cubic La2O3 (Ia-3), interstitial P; r2SCAN with HSE06 band edges (remark: a lower state may be missing); upper limit of the stable charge-state range 5 e; lowest thermodynamically stable charge state -3 e
low quartz (SiO2), nearest-neighbor Zr_Si–S_O pair, net magnetization 1 μB (q = +1), 0 μB (q = 0); HSE06 + one-dimensional multiphonon theory (remark: it has rearranged away from the named sites; one vibration describes it poorly; depends on where the coupling is taken; such values missed their lab check badly, and real capture can be far faster); σp (direct multiphonon, 300 K, q = 0) 4.9e-17 cm²; σp (direct multiphonon, 150 K, q = 0) 5.1e-17 cm²; σp (direct multiphonon, 450 K, q = 0) 5.6e-17 cm²; hole capture coefficient Cp at 300 K by direct multiphonon capture, initial charge state 0 2.8e-10 cm³/s; thermal activation energy of σp near 300 K, hole capture by the defect in charge state 0 0.00 eV
polar orthorhombic (Pca21) HfO2 with Ti on 12.5% of the cation sites, (001) film at 0% biaxial strain, one quasi-random Hf28Ti4O64 cell, lowest unconstrained path found for polarization reversal in 32 formula units; r²SCAN (remark: not checked against measurements; the path passes a structure below both polar states); energy barrier for polarization reversal 35.1 meV per formula unit
a single V adatom on Mo(100); GGA-PBEsol (remark: the same calculation in r2SCAN+rVV10 missed its lab check on barriers); ΔE_hop, easy direction 0.899 eV
(2×1)-reconstructed Si0.5Ge0.5(100) surface with one H bonded to each dimer atom and 3.3 HCl per nm² added afterward, recoil ejection of GeHSiCl3 from the surface, GeHSiCl3 kicked collectively along the outward normal, 1 Ge–Ge + 1 Ge–Si bonds to the surface, Ge depth 3.46 Å below the top atom, cell area 1.22 nm², 0 K; RPBE on r2SCAN geometries (remark: not checked against measurements); neutral GeHSiCl3 removal energy at frozen geometry 3.16 eV
hydrogen interstitial (H_i) in amorphous In-Hf oxide with In:Hf = 5:1, 155-atom model no. 1; HSE06 (relaxed in HSE06) (remark: a learned potential made the glass; not checked against measurements; the RPA puts such levels lower in energy); charge transition level ε(+1/-1) below the CBM using the lowest-energy site of each charge state (-1 state restricted to the hydride) -1.03 eV; Ec − E(+1/-1), lowest-energy site for each charge state -0.59 eV
Al,P-codoped polar orthorhombic HfO2 (Pca2₁) with 3.12% Al and 3.12% P on the cation sites, σ = 0, one Hf30AlPO64 SQS supercell, coherent polarization reversal with polar/spacer layer exchange; r2SCAN+rVV10 (remark: a more distorted form of the stress-free polar phase is lower); mean anion displacement relative to the cations 0.476 Å; path-averaged effective charge of an anion -1.93 e
ordered Ga0.875Al0.125As (F-43m), Ni_Ga, atomically ordered alloy, substitution at the 4a Wyckoff site, 4 neighbouring As atoms, average site–As distance 2.46 Å; DD-RSH-CAM (remark: this charge state isn't settled); Ni–As nearest-neighbour bond length for charge -1 2.45 Å; displacement of Ni from the lattice site in charge state -1 0.08 Å
amorphous In-Ga-Zn oxide (In:Ga:Zn = 1:4:1), O atom (bonded to 3 Ga at 1.85 to 1.95 Å), defect-free, quenched sample 7; LAK on r2SCAN geometries (remark: such values missed their lab check; a learned potential made the glass); ¹⁷O NMR quadrupolar coupling parameter C_Q 6.26 MHz
aqueous-phase scission of the silicon–nitrogen bond in SiF3-NHBH2 (a molecular model for SiBN) by HF, explicit solvation by 3 further H2O, 1 mol dm⁻³ etchant, by an associative mechanism; r2SCAN-D4/SMD//B3LYP-D4 (remark: this method missed its lab check); ΔG(separated reactants → reactant complex) at 25 °C 23.6 kJ/mol; Gibbs free energy of the first transition state (Si-F bond formation and 2 H transfers) relative to the separated reactants at 25 °C 24.0 kJ/mol; Gibbs free energy of the first intermediate (adduct) relative to the separated reactants at 25 °C -1.4 kJ/mol; Gibbs free energy of TS2 (2 H transfers) relative to the separated reactants at 25 °C 35.3 kJ/mol; Gibbs free energy of the second intermediate (adduct) relative to the separated reactants at 25 °C 18.7 kJ/mol; G_rel of the product complex (25 °C, reference: infinitely separated reactants) -43.6 kJ/mol
HfSiO4 (I41/amd), N on O's site next to N on O's site, charge +1, spin 1/2, about C1 symmetry, nucleus: O with 1 Si at 1.61 Å and 2 Hf at 2.13 to 2.30 Å, 2.83 Å from the atom with the most spin; DD-PBE0 on HSE06 geometries (remark: a lower, rearranged state exists; the sign means little, as η is near 1); nuclear quadrupole coupling constant of ¹⁷O -2.87 MHz
amorphous gallium zinc oxide with an atomic Ga:Zn ratio of 1:2, Zn atom (neighbours O at 1.90, 1.90, 1.98 and 2.28 Å; nearest metal Ga at 2.92 Å; 2.72 Å from the defect) at interstitial H (charge +1; as a hydroxyl; nearest metals Ga at 2.4 Å, Zn at 2.5 Å, Zn at 2.5 Å, Zn at 2.7 Å and Zn at 2.7 Å); r²SCAN (remark: such values missed their lab check; a learned potential made the glass; includes a lasting rearrangement of the glass); ⁶⁷Zn quadrupolar coupling constant C_Q 39.1 MHz; electric field gradient asymmetry parameter 0.50